Computed values

Formula  Space group  Theory  Remark  Average Al-site bond length (first coordination sphere) [Å]
trigonal Al2Ge2Se2S3  P3m1, #156  rev-vdW-DF2  doubtful: the result may have an error that comes from the set-up or the analysis  2.502
orthorhombic Al3NPAs  Imm2, #44  PBEsol  doubtful: the result may have an error that comes from the set-up or the analysis  2.216